compound & space group & theory & result \\
\hline
Sr2CdSbP & Cmc21, #36 & r2SCAN+rVV10 & electron density of states mass 0.18 m_e; effective density of conduction states at 300 K 1.9e+18 per cm³; distance to the next conduction band 0.54 eV; hole mass 0.47 m_e; hole density of states mass 0.73 m_e; effective density of valence states at 300 K 1.6e+19 per cm³ \\
LiPtInO4 & Imma, #74 & r2SCAN meta-GGA & electron density of states mass 0.65 m_e; effective density of conduction states at 300 K 1.3e+19 per cm³; distance to the next conduction band 0.67 eV; hole mass 2.0 m_e; hole density of states mass 2.4 m_e; effective density of valence states at 300 K 9.1e+19 per cm³ \\
K2TaF6 & P42/mnm & r2SCAN meta-GGA & electron density of states mass 16 m_e; effective density of conduction states at 300 K 1.6e+21 per cm³; distance to the next conduction band of its spin 0.00 eV; distance to the conduction bottom of the other spin 0.47 eV; hole density of states mass 20 m_e; effective density of valence states at 300 K 2.3e+21 per cm³ \\
CsHg2F5 & Immm, #71 & r2SCAN meta-GGA & electron density of states mass 0.43 m_e; effective density of conduction states at 300 K 7.1e+18 per cm³; distance to the next conduction band 3.36 eV; hole mass 4.0 m_e; hole density of states mass 5.8 m_e; effective density of valence states at 300 K 3.5e+20 per cm³ \\
FeSnF4 & P21/c, #14 & r2SCAN+U & electron density of states mass 0.63 m_e; effective density of conduction states at 300 K 1.3e+19 per cm³; distance to the next conduction band of its spin 0.99 eV; hole mass 5.7 m_e; hole density of states mass 5.0 m_e; effective density of valence states at 300 K 2.8e+20 per cm³ \\
CsRbBeCl4 & P21/m, #11 & r2SCAN+rVV10 & electron density of states mass 0.41 m_e; effective density of conduction states at 300 K 6.6e+18 per cm³; distance to the next conduction band 0.95 eV; hole mass 2.6 m_e; hole density of states mass 5.7 m_e; effective density of valence states at 300 K 3.4e+20 per cm³ \\
Sr3Sc2Ge3O12 & Ia-3d & r2SCAN meta-GGA & electron density of states mass 0.47 m_e; effective density of conduction states at 300 K 8.2e+18 per cm³; distance to the next conduction band 1.04 eV; hole mass 4.1 m_e; hole density of states mass 6.0 m_e; effective density of valence states at 300 K 3.7e+20 per cm³ \\
RaVS3 & Cmc21, #36 & r2SCAN meta-GGA & electron density of states mass 5.5 m_e; effective density of conduction states at 300 K 3.3e+20 per cm³; distance to the next conduction band of its spin 0.00 eV; distance to the conduction bottom of the other spin 0.13 eV; hole mass 4.4 m_e; hole density of states mass 4.4 m_e \\